Crystal & Space group & Case & Method & Remark & Result & experimental value \\
\hline
Sc₄TiVPd₆ & C2/m & - & r²SCAN & doubtful & E_form -0.73 eV atom⁻¹ & - \\
FeNiZn₂ & P4/mmm & - & GGA-PBEsol & - & E_form -0.12 eV atom⁻¹ & - \\
CaSn2Se3 & Immm & +2.25% shear strain between [001] and [010] & r²SCAN & doubtful: the cell may not be fully relaxed & average distance from each atom to its closest neighbor 2.981 Å; min. Se–1NN distance 2.977 Å; largest Se–ligand distance in the first coordination shell 3.053 Å & - \\
TaNb₂W₃ & P2/m & - & TM & - & density of states within about 0.4 eV of the Fermi energy 0.780 states/eV per atom & - \\
Cd₃MgSTe₃ & R3m & - & PET-OMAD-S (machine-learned potential) & - & E_form -0.52 eV atom⁻¹ & - \\
ε-elemental manganese & - & - & HSE06 & - & density of states within about 0.2 eV of the Fermi energy 0.833 states/eV per atom; mean Fermi velocity ⟨v_F⟩ 4.959 10⁵ m/s & - \\
Co₂NiCu₃Sn₆ & R3̄ & external pressure of 12 GPa & HSE06 & - & calculated band gap 0.00 eV & - \\
Fr6H2BrCl3 & Cm & - & GGA-PBEsol & - & cell volume per atom 40.9 A^3/atom & - \\
In₂NbVO₈ & P2 & - & rMGGAC & - & CBM effective mass 2.08 m0 & - \\
RbSr₂O₆I & R3̄ & - & r2SCAN+D4 & - & average high-frequency dielectric constant 3.056; directionally averaged long-wavelength refractive index 1.748; birefringence Δn (n_e − n_o) 0.011 & - \\
HfZrTiSe₆ & P3m1 & - & rVV10 & - & elastic stiffness c33 44.54 GPa; elastic stiffness c44 12.03 GPa; Poisson's ratio (Hill) 0.239 & - \\
Sc3BrCl2I6 & Cm & - & r2SCAN+D3(BJ) & - & highest phonon frequency at q = 0 for the cell used in the calculation 429.7 cm⁻¹; mixing energy relative to ScBrI₂ and ScClI₂ in the Cm structure 0.078 meV atom⁻¹ & - \\
WC-type zirconium monosulfide & P6̄m2 & - & GGA-PBEsol & - & E_form -1.82 eV atom⁻¹ & - \\
Sr₂AuP & R3̄m & - & WC & doubtful: it relaxed to a cell whose proportions differ from the given one's by over 8% & E_form -0.83 eV atom⁻¹ & - \\
carbon & Fd3̄m & uniaxially strained by +1.2% along [111] & rev-vdW-DF2 & - & calculated band gap 4.46 eV & unstrained C (diamond, Fd-3m): band gap = 5.5 eV (bulk) \\
ZnInAlSe₂S₂ & C2 & - & GGA-PBEsol & - & E_form -0.76 eV atom⁻¹ & - \\